compound; symmetry; case; theory; remark; result
CHC* + O* -> C2* + OH* on Ru (10-15); -; -; harmonic transition-state theory on optB88-vdW//rev-vdW-DF2; "the same calculation in rev-vdW-DF2 missed its lab check on barriers; a lower path, on which other bonds change too, may exist"; "log10 k_fwd (s⁻¹ per site, unit coverages) at 200 °C -8.9; log10 k_fwd (s⁻¹ per site, unit coverages) at 300 °C -5.1; log10 k_fwd (s⁻¹ per site, unit coverages) at 400 °C -2.4; log10(k_rev/s⁻¹) at 300 °C, per site at unit coverages -2.0"
H-covered Si0.75Ge0.25(001)-(2×1) under −1.0% epitaxial strain, commensurate with Si; -; reaction H* + H* → H2(g) (recombinative desorption) at the two atoms of one dimer (Si-H and Si-H), surface supercell of 2.36 nm²; r2SCAN+rVV10; one random arrangement of the alloy; "R(H-H) in the transition-state geometry, new bond 0.97 Å; transition-state interatomic distance of the Si–H bond broken in the reaction, smaller of two values 1.68 Å; TS bond length of the longer of the two Si–H bonds that are cleaved 2.12 Å; lower bound on the TS imaginary frequency 871 cm-1"
diamond cubic Si; Fd-3m; Ge on Si's site next to interstitial O, charge 0, C1 but nearly Cs symmetry, local vibrational mode: the highest of 2, an asymmetric Si-O-Si stretch; RPBE at r2SCAN's lattice; -; harmonic wavenumber for a supercell of 64 lattice sites with single-k-point sampling 1069 cm-1
freestanding (010) film of orthorhombic TiO2 (brookite, space group Pbca) with a thickness of 8 cation layers; -; indices in the a, b, c = 9.2, 5.4, 5.1 Å setting, adsorbate-free; r2SCAN+rVV10; not checked against measurements; "surface energy σ (mean of both faces) 1.28 J/m^2; absolute value of the vacuum-level discontinuity across the film 0.01 eV"
KCu4S3; P4/mmm; r2SCAN structure; r2SCAN + Boltzmann transport with a constant relaxation time; "this method missed its lab check on Hall coefficients for a constant mean free path; so anisotropic that a polycrystal's value can lie far from the mean"; "ordinary RH at 295 K (H ∥ a, low-field limit, negative if electron-like) 9.98 ×10⁻¹⁰ m³/C; weak-field ordinary Hall constant at 295 K for a c-axis field (positive if hole-like) 3.04 ×10⁻¹⁰ m³/C; orientation-averaged normal Hall coefficient at 295 K (low field, negative for n-type conduction) 7.67 ×10⁻¹⁰ m³/C"
gas-phase reaction W(OiPr)6 + NH3 → W(NH2)(OiPr)5 + iPrOH; -; -; ωB97M(2)//PBE0-D3(BJ); not checked against measurements; molar enthalpy of reaction, Δ_rH_m, at 298 K 67.2 kJ/mol
bare (0001) surface of α-Al2O3; -; "surface Al atom (bonded to 3 O, and to C of the adsorbate; 0.5 Å above the adsorbate-free surface's top heavy atom; one of 2 alike) beside reacted GaMe3 (split into CH3Ga (on O) and 2 × CH3 (on Al)), adsorption density 0.73 nm⁻²"; r2SCAN+rVV10; other products may be lower; "Al-O bond length (min) 1.73 Å; maximum Al–O bond length 1.87 Å; d(Al–C_ads) 1.96 Å"
the gas-phase reaction WO2Br → WO2 + Br; -; -; ωB97M-V//PBE0-D3(BJ); "not checked against measurements; spin-contaminated"; 298 K enthalpy of reaction 396.3 kJ/mol
substitutional chlorine impurity (Cl_O) in amorphous In-Ga-Zn-O of composition In:Ga:Zn = 4:1:1; -; first shell of the O site before the defect is introduced: Zn at 1.96 Å, In at 2.09, 2.14 and 2.20 Å; HISS; "a learned potential made the glass; not checked against measurements; one site in one model; includes a lasting rearrangement of the glass"; "energy of reaction of ½Cl2 with the oxygen vacancy of charge 0 to give a filled site of charge +1 (Fermi level at the bottom of the conduction band, negative if energetically favourable) -2.35 eV; energy of reaction of ½Cl2 with the oxygen vacancy of charge +2 to give a filled site of charge +1 (Fermi level at the bottom of the conduction band, negative if energetically favourable) -1.99 eV"
HfO2 (amorphous, 6.7 surface OH per nm²); -; C atom (bonded to O and 2 C, and to O of the surface) of intact adsorbed hexafluoroacetylacetone (enol), adsorption density 0.84 nm⁻²; r2SCAN ΔSCF on r2SCAN+rVV10 geometries; "not checked against measurements; one small patch, and a learned potential made the glass; at best metastable, as a reacted form is lower; a bond of the surface opens"; "change in carbon 1s binding energy from that of carbon bonded to O and 2 C in gaseous hexafluoroacetylacetone at heavy-atom distances of 1.31, 1.36 and 1.52 Å -0.81 eV; initial-state part of the C 1s shift (relative to C bonded to O and 2 C in gaseous Hhfac, 1.31, 1.36 and 1.52 Å from its heavy neighbours) 0.18 eV; final-state (screening) part of the C 1s shift (relative to C bonded to O and 2 C in gaseous Hhfac, 1.31, 1.36 and 1.52 Å from its heavy neighbours) -0.99 eV"
B- and P-doped silica glass with B:P:Si = 3:2:14 (simulated as Si28B6P4O75); -; one Xe atom, one simulation cell's bottleneck, Si7B1O8 ring, centered 1.62 Å from the closest atom of the pristine glass, closest contact Xe···B = 2.68 Å; transition-state theory on r2SCAN+rVV10; "not checked against measurements; the glass is a bond-switching model; uncertain by an order of magnitude or more; a real film may be far more permeable"; "decadic logarithm of the gas permeability coefficient in mol·m⁻¹·s⁻¹·Pa⁻¹ for that cell at infinite dilution and 25 °C -64.7; decadic logarithm of the gas permeability coefficient in mol·m⁻¹·s⁻¹·Pa⁻¹ for that cell at infinite dilution and 200 °C -46.2; decadic logarithm of the gas permeability coefficient in mol·m⁻¹·s⁻¹·Pa⁻¹ for that cell at infinite dilution and 400 °C -36.8; decadic logarithm of the gas permeability coefficient in mol·m⁻¹·s⁻¹·Pa⁻¹ for that cell at infinite dilution and 900 °C -27.2"
splitting of adsorbed SiBr4 into adsorbed SiBr3 and one bromine adatom on the silicon-terminated (210) face of HfSi (axis lengths b < c < a); -; -; optB88-vdW//rev-vdW-DF2; the same calculation in rev-vdW-DF2 missed its lab check; "activation barrier relative to the adsorbed reactant 0.11 eV; saddle-point energy with respect to the gaseous reactant -0.89 eV"